Simulation summary

Formula; Functional; F-C bond length within the adsorbate [Å]; C-H bond length within the adsorbate [Å]
CH2F2 on the (211) surface of iridium; rev-vdW-DF2; 1.38; 1.10